Task: estimate the r²SCAN result for fluorine in an interstitial position (F_{i}) in anatase TiO2 (remark: the guest may have taken a host atom's site).
Answer: nearest-neighbour distance d_NN of F (neighbour: Ti), charge +2 2.06 Å and nearest-neighbour distance d_NN of F (neighbour: Ti), charge +1 2.05 Å